DFT results

When orthorhombic AlCoO4Zn in Imma is calculated with r2SCAN meta-GGA, the magnetic moment per atom is 0.00 Bohr magnetons per atom.
We ran r2SCAN+rVV10 on monoclinic F6PTl in C2/c and found that its magnetic moment per atom is 0.00 Bohr magnetons per atom.
When rhombohedral Ca3N8Ta4 in R-3m is calculated with r2SCAN meta-GGA, the magnetic moment per atom is 0.00 Bohr magnetons per atom.
When KAcTe2 in Fd-3m is calculated with r2SCAN+rVV10, the magnetic moment per atom is 0.00 Bohr magnetons per atom.
We ran r2SCAN+rVV10 on SnS in C2 and found that its magnetic moment per atom is 0.00 Bohr magnetons per atom.
When orthorhombic BHf in Cmcm is calculated with r2SCAN meta-GGA, the magnetic moment per atom is 0.00 Bohr magnetons per atom.
We ran r2SCAN meta-GGA on triclinic As2O11Si4 in P1 and found that its magnetic moment per atom is 0.00 Bohr magnetons per atom.
We ran r2SCAN meta-GGA on rhombohedral ordered ZnIn0.5Al1.5O4 in R-3m and found that its magnetic moment per atom is 0.00 Bohr magnetons per atom.
We ran r2SCAN meta-GGA on monoclinic ordered Ga0.5Al0.5F3 in C2/m and found that its magnetic moment per atom is 0.00 Bohr magnetons per atom.
When stannite Ag2CdGeSe4 in I-42m is calculated with HSEsol, the magnetic moment per atom is 0.00 Bohr magnetons per atom.
When tetragonal Ba4RuSi in P4/nmm is calculated with r2SCAN meta-GGA, the magnetic moment per atom is 0.00 Bohr magnetons per atom.
We ran HSE06 hybrid DFT on rhombohedral CuLiO3Ti in R3c and found that its magnetic moment per atom is 0.00 Bohr magnetons per atom.